OH-terminated amorphous SiO2 (4.1 OH nm⁻²), etch step (*O)2Si(OH)2 + H2O(g) → (*O)Si(OH)3 + *OH (H2O breaking the Si-O back bond, with a neighbouring group of the surface as the proton's relay; once the site has reacted with 1 H2O), at the Si that starts bonded to O at 1.62, O at 1.63, O at 1.63 and O at 1.64 Å, whose 1.64 Å bond breaks, 1.45 nm² cell | r2SCAN+rVV10 (remark: one patch of a glass that a learned potential made; one site of one small amorphous model; the surface is metastable, as it has a lower form) | highest occupied level of the slab (before the step, relative to vacuum): -7.89 eV | lowest unoccupied level of the slab (before the step, relative to vacuum): -1.90 eV | change in the cell's outward dipole (with the products adsorbed, from the surface before the step): 0.06 e Å
bare Ru(0001), RuO4 adsorbed on a full inhibitor layer of 1,2,4-triazole (bound by triazole → C2H3N3*; 3.8 per nm²), 1.57 nm² cell | rev-vdW-DF2//r2SCAN+rVV10 (remark: not checked against measurements) | molecular adsorption energy (negative if bound): -2.24 eV
the reaction Mo(CO)6* + O* → Mo(CO)5* + CO2* on Mo(110) | harmonic transition-state theory on rev-vdW-DF2 (remark: this method missed its lab check on barriers; a lower path, on which other bonds change too, may exist) | log10 of the forward rate constant in s⁻¹ (200 °C, per site at unit coverages): -4.8 | log10 of the forward rate constant in s⁻¹ (300 °C, per site at unit coverages): -1.6 | log10 of the forward rate constant in s⁻¹ (400 °C, per site at unit coverages): 0.7 | log10 of the backward rate constant in s⁻¹ (300 °C, per site at unit coverages): 1.5
amorphous InGaZnO4 with a low mass density of 5.24 g cm⁻³, O atom (bonded to 2 In, 1 Ga and 1 Zn; 3.85 Å from the defect) at an O vacancy (charge +2; the missing O was bonded to 1 In, 1 Ga and 1 Zn; nearest metals In at 2.5 Å, Zn at 2.7 Å, Ga at 2.8 Å, Zn at 3.0 Å and In at 3.1 Å) | HSE06 on r2SCAN geometries (remark: such values missed their lab check; a learned potential made the glass; the sign means little, as η is near 1) | quadrupole coupling C_Q of ¹⁷O: -2.70 MHz
aqueous complex formation ([Zn(H2O)6]^2+ + CHN4^- = [Zn(CHN4)(H2O)5]^+ + H2O), ligand, in any protonation state: tetrazolate | ωB97M-V/SMD//B3LYP-D4 with 12 explicit outer waters plus a DLPNO-CCSD(T) correction found without them (remark: the same calculation in ωB97M-V/SMD missed its lab check; the method's mean absolute error on like measurements is 2.3 log units) | log10 of the binding constant at 25 °C: 5.0
a free-standing (101) film of 8 cation layers cut from monoclinic (P21/c) ZrO2, bare | HSE06 on r2SCAN+rVV10 geometries (remark: not checked against measurements; the k-mesh can miss a band edge) | electron affinity (from the bulk band edge, mean of both faces): 1.63 eV
gaseous POBr⁻, doublet, anion of: bromooxophosphorus | ωB97X-D3(BJ) | harmonic wavenumber (mode 1 of 3 in ascending order): 179 cm-1 | harmonic wavenumber (mode 2 of 3 in ascending order): 310 cm-1 | harmonic wavenumber (mode 3 of 3 in ascending order): 1171 cm-1
amorphous Al2O3 surface with an OH density of 7.2 nm⁻², reaction O-H* + Ru(EtCp)2 → O-Ru(EtCp)* + EtCpH (Ru(EtCp)2 = bis(ethylcyclopentadienyl)ruthenium) at a full inhibitor layer of acetylacetone (enol) (bound by Hacac + OH* → C5H7O2* + H2O; 3.6 per nm²), 1.11 nm² cell | optB88-vdW//r2SCAN+rVV10 (remark: not checked against measurements; from a constrained structure, not a true saddle; one patch of a glass that a learned potential made; the slab has a lower form) | transition-state energy (relative to the separated reactants): 3.55 eV | shift of the transition-state energy by the inhibitor (inhibited less uninhibited surface, each at its best site): 3.02 eV
amorphous Si3N4 with 4.3×10¹⁴ cm⁻² NH2 and 4.3×10¹⁴ cm⁻² NH, reaction MoF6 → MoF5* + F* (opening one of the surface's Si-N bonds), 1.16 nm² cell | rev-vdW-DF2//r2SCAN+rVV10 (remark: not checked against measurements; its edge-sharing tetrahedra may be unusually reactive; one patch of a glass that a learned potential made; the slab has a lower form) | reaction energy (from the separated reactants to the adsorbed products): -1.65 eV
bare cubic TaN(100), distorted, surface Ta atom (bonded to 5 N, and to S of the adsorbate; 0.6 Å below the adsorbate-free surface's top heavy atom; one of 2 alike) beside reacted H2S (split into SH (on Ta) and H (on Ta)), coverage 0.65 per nm² | RPBE ΔSCF on r2SCAN+rVV10 geometries (remark: its lab check passed, but had no case like this; the thin slab distorts; the surface is metastable, as it has a lower form; the slab is probably too thin, so it may be 0.4 eV off; other products may be lower) | core-level Ta 4f7/2 binding-energy shift (relative to the substrate's own line): -0.30 eV
rhombohedral Al7Au3Lu [R-3c, rhombohedral], r2SCAN structure | HSE06 + Boltzmann transport with a constant mean free path (remark: not checked against measurements) | transverse orbital magnetoresistance Δρ/ρ (averaged over three axes, with field times mean free path at 100 T nm): 2.3 % | transverse orbital magnetoresistance Δρ/ρ (averaged over three axes, with field times mean free path at 1000 T nm): 53 % | longitudinal orbital magnetoresistance Δρ/ρ (averaged over three axes, with field times mean free path at 100 T nm): 1.5 % | longitudinal orbital magnetoresistance Δρ/ρ (averaged over three axes, with field times mean free path at 1000 T nm): 29 %
the gas-phase reaction SiCl3N(C(CH3)(NCH(CH3)2))(CH(CH3)2) → CH3CH(CH3)NC(CH3)NC(CH3)CH3 + SiHCl3 | transition-state theory on ωB97M-V//PBE0-D3(BJ) with Lindemann falloff (remark: this method missed its lab check on main-group rates) | log10 of the rate constant in s⁻¹ (300 °C, in 100 Pa of N2): -7.6
pair of neutral Fe and La atoms in vacuum, lowest electronic state found, relative to the separate atoms | scalar-relativistic PBE0 (remark: not checked against measurements) | interaction energy (1.3 Å apart): 26.18 eV | interaction energy (1.4 Å apart): 14.18 eV | interaction energy (1.5 Å apart): 6.882 eV | interaction energy (1.6 Å apart): 2.624 eV | interaction energy (1.8 Å apart): -0.703 eV | interaction energy (2 Å apart): -1.752 eV
SiH3 adsorbed on Si-terminated NiSi2(111) precovered with 3.3 acac per nm², 1.54 nm² cell, acac: acetylacetonate | RPBE//rev-vdW-DF2 (remark: the same calculation in rev-vdW-DF2 missed its lab check on clean surfaces) | formation energy (against SiH4(g) and H2(g)): 0.17 eV
NH on CoSi(100) with mixed Co/Si termination, 1.17 nm² cell | rev-vdW-DF2 (remark: the surface itself rearranges; at best metastable in rev-vdW-DF2) | work function (15.4 per nm²): 3.96 eV | mean Bader charge per adsorbate (15.4 per nm²): -1.24 e | work function (16.2 per nm²): 4.04 eV | mean Bader charge per adsorbate (16.2 per nm²): -1.23 e | work function (17.1 per nm²): 3.97 eV | mean Bader charge per adsorbate (17.1 per nm²): -1.22 e
Al(CH2CHCH2)(CH3)(a) → Al(CH2CHCH2)(a) + CH3(a), IrAl(110), Al/Ir termination | r2SCAN+rVV10//rev-vdW-DF2 (remark: the same calculation in rev-vdW-DF2 missed its lab check; the saddle has no imaginary mode on a rigid slab) | activation barrier from the adsorbed reactant: 1.06 eV
ferroelectric orthorhombic hafnium oxide, vacancy–Si complex (V(O)–Si(Hf)), in its lowest form at each charge | DD-r2SCAN (remark: its two charges lie on unlike sites or axes; not checked against measurements) | transition level above valence band (+1/0): 4.87 eV | pressure coefficient of the transition level's height above the valence band (+1/0): 65 meV/GPa | pressure coefficient of the transition level's depth below the conduction band (+1/0): -54 meV/GPa
N dangling-bond defect (two Si back bonds) near the nitrogen-incorporated SiO2/Si(001) interface, 1.9 Å into the amorphous SiO2 from interface 2, total charge 0, reaction: N-H → bare N + H in a nearby bond | RPBE + transition-state theory with a kT/h prefactor (remark: one path at one site in one model; not checked against measurements) | log10 of the zero-point-corrected forward rate per second (at 125 °C): -26.0 | log10 of the zero-point-corrected forward rate per second (at 400 °C): -9.9 | log10 of the zero-point-corrected reverse rate per second (at 125 °C): 8.2 | log10 of the zero-point-corrected reverse rate per second (at 400 °C): 10.4
N_O defect in a-In-Ga-O (In/Ga = 3/1), at an O site originally bonded to In at 2.15 Å, In at 2.16 Å, In at 2.17 Å, In at 2.21 Å | HISS (remark: a learned potential made the glass; not checked against measurements, and a related check on crystals missed; a single hole may be bound too weakly; one site in one model) | transition level below conduction band (0/-1): 1.65 eV | transition level above valence band (0/-1): 1.50 eV
clean (111) surface of copper in comparison with amorphous SiO2 bearing 4.1 OH per square nanometer, initial uptake of HfCl4 after the inhibitor butyl(dimethylamino)dimethylsilane (100 Pa; a layer with a one-molecule gap in each cell wherever it stays), precursor at 10 Pa | transition-state theory on rev-vdW-DF2//r2SCAN+rVV10 (no better than guessing on published processes) (remark: this method missed its lab check on sticking probabilities; first steps on ideal surfaces, not a film's selectivity; one patch of a glass that a learned potential made; the limits are for a further step that takes 1 s or no time; the slab has a lower form; this approach missed its lab check on selectivity; uptake on Cu(111) is rough; uptake on SiO2 may be too high) | lower limit of log10 of the uptake rate on Cu(111) over that on SiO2 (150 °C): -7.2 | lower limit of log10 of the uptake rate on Cu(111) over that on SiO2 (250 °C): -8.0 | lower limit of log10 of the uptake rate on Cu(111) over that on SiO2 (350 °C): -8.5 | upper limit of log10 of the uptake rate on Cu(111) over that on SiO2 (150 °C): 1.6 | upper limit of log10 of the uptake rate on Cu(111) over that on SiO2 (250 °C): 2.2 | upper limit of log10 of the uptake rate on Cu(111) over that on SiO2 (350 °C): 2.5
the gas-phase dissociation MoCl(NCMe) → Mo(NCMe) + Cl, NCMe: acetonitrile | PBE0-D3(BJ)//ωB97X-D3(BJ) (remark: not checked against measurements; a ground state's spin is unsure) | bond dissociation energy at 0 K: 4.50 eV
trigonal Cu2ZrP2 [P-3m1, trigonal], r2SCAN structure | HSE06 + Boltzmann transport with a constant mean free path (remark: not checked against measurements) | transverse orbital magnetoresistance Δρ/ρ (averaged over three axes, with field times mean free path at 100 T nm): 2.6 % | transverse orbital magnetoresistance Δρ/ρ (averaged over three axes, with field times mean free path at 1000 T nm): 96 % | longitudinal orbital magnetoresistance Δρ/ρ (averaged over three axes, with field times mean free path at 100 T nm): 1.2 % | longitudinal orbital magnetoresistance Δρ/ρ (averaged over three axes, with field times mean free path at 1000 T nm): 30 %
diamond cubic silicon, O–Se complex (O(i)–Se(Si)), net spin 1 μB at charge +1 and 0 μB at charge 0 | DD-r2SCAN | mass-weighted displacement ΔQ between the charge states (+1/0): 0.47 amu^½ Å | largest displacement of an atom between the charge states (+1/0): 0.03 Å
gallium zinc oxide (amorphous, 1 Ga per 1 Zn), O atom (bonded to 1 Ga and 2 Zn; 3.72 Å from the defect) at interstitial H (charge -1; as a hydroxyl; nearest metals Ga at 2.4 Å, Zn at 2.4 Å, Zn at 2.7 Å, Zn at 3.1 Å and Zn at 3.2 Å) | LAK on r2SCAN geometries (remark: such values missed their lab check; a learned potential made the glass; metals trap two of the electrons, and in HSE06 such forms are almost never as stable as charge +1; includes a lasting rearrangement of the glass) | quadrupole coupling C_Q of ¹⁷O: 4.54 MHz
t-phase ZrO2 (space group P42/nmc) with 6.25 cation% Ti, clamped to the polar phase's (111) plane at -1% biaxial strain, in its own lowest orientation, one quasi-random Zr30Ti2O64 cell | DFT (LDA) (remark: the same calculation in r2SCAN+rVV10 missed its lab check) | energy relative to the polar Pca21 film: 3.4 meV per formula unit
amorphous In-Ga-Zn-O (In:Ga:Zn = 5:1:6), O atom (bonded to 3 In and 1 Zn; to 3 In without the defect; 2.60 Å from the defect) at interstitial H (charge -1; as H on metal; nearest metals In at 1.9 Å, In at 2.0 Å, In at 2.2 Å, Zn at 2.9 Å and In at 3.5 Å) | HSE06 on r2SCAN geometries (remark: such values missed their lab check; a learned potential made the glass; usually not the lowest form at this charge; includes a lasting rearrangement of the glass) | quadrupole coupling C_Q of ¹⁷O: 1.85 MHz
pyridine molecule adsorbed on bare Ti(0001), coverage 0.84 per nm², intact | r2SCAN+rVV10 (remark: the slab's magnetism is unchecked; the slab's magnetism is probably much exaggerated) | deformation energy of the surface: 0.54 eV | deformation energy of the adsorbate: 7.94 eV | interaction energy of the deformed adsorbate and surface: -13.69 eV | nonlocal dispersion term of the adsorption energy: -0.60 eV
a single Mn adatom on bare AlN(10-10) | rev-vdW-DF2 (remark: the same calculation in r2SCAN+rVV10 missed its lab check on barriers; the search for paths was incomplete; a saddle lies slightly off the traced path) | hopping diffusion barrier in the easiest direction: 0.331 eV | hopping diffusion barrier in the second easiest direction: 1.234 eV
an O vacancy near the interface of amorphous Al2O3 on amorphous InGaZnO4, 5.1 Å into the amorphous Al2O3 from interface 1, total charge +2, reaction: H in the O vacancy + H on a nearby anion → the vacancy + H2 | r2SCAN + harmonic transition-state theory (remark: one path at one site in one model; only H's modes are counted; no tunnelling; not checked against measurements) | kinetic isotope effect on the forward rate, hydrogen over deuterium (at 125 °C): 3.2 | kinetic isotope effect on the forward rate, hydrogen over deuterium (at 400 °C): 2.2 | kinetic isotope effect on the reverse rate, hydrogen over deuterium (at 125 °C): 1.9 | kinetic isotope effect on the reverse rate, hydrogen over deuterium (at 400 °C): 1.9
gas-phase reaction Cu(NEt2) → Cu + NEt2 | a collision-limit estimate on r2SCAN-D4//PBE0-D3(BJ) (remark: not checked against measurements) | log10 of an upper bound on the high-pressure rate constant in s⁻¹ (200 °C): -5.4 | log10 of an upper bound on the high-pressure rate constant in s⁻¹ (300 °C): -1.6 | log10 of an upper bound on the high-pressure rate constant in s⁻¹ (400 °C): 1.1
Hf0.5Zr0.5O2:La,Si (P21/c monoclinic), La on 6.25% and Si on 3.12% of cation sites, compensating vacancies on 1.56% of O sites, stress-free, one quasi-random Zr15Hf14La2SiO63 cell | HSE06 on r2SCAN+rVV10 geometries (remark: not checked against measurements) | computed band gap (counting any defect levels): 5.5 eV
CoAl [Pm-3m], randomly placed Co vacancies, 6.1 per 100 lattice sites, or 12% of the Co sites | DFT-PBEsol | density of states at the Fermi level: 0.36 states/(eV atom)